A C atom (in a molecule with no bond to the surface; bonded to 3 H and C; 3.3 Å above the adsorbate-free surface's top heavy atom) of intact adsorbed acetylacetone (enol) on (101) surface of α-cristobalite SiO2 bearing 2.4 trimethylsiloxy and 2.4 OH groups per square nanometer (adsorbed at an areal density of 0.61/nm²) was studied in PBEsol ΔSCF on r2SCAN+rVV10 geometries (remark: its lab check passed, but had no case like this; one of several forms of this termination; at best metastable, as a reacted form is lower), where its C 1s binding energy (referenced to the vacuum level of the adsorbate-free surface, calibrated to one measured line) equals 291.02 eV.
initially bare amorphous InGaZnO4, after adsorbing 0.9 HCl per nm² (1.16 nm² cell) was studied in HSE06//r2SCAN+rVV10 (remark: one patch of a glass that a learned potential made), where its VBM position of the slab on the absolute vacuum scale equals -7.83 eV and its LUMO energy of the slab with respect to the vacuum level equals -4.91 eV.
Within PBEsol ΔSCF on r2SCAN geometries, an As atom occupying a Hf lattice site in monoclinic hafnium oxide (charge +1, atom: Hf with 7 O at 2.03 to 2.28 Å, 3.8 Å from the defect) (remark: such values missed their lab check, which had only other elements; the frozen core may make Hf's shifts 10 to 20% too large) is found to have a ΔE_B(Hf 4f) relative to the perfect crystal of 0.46 eV.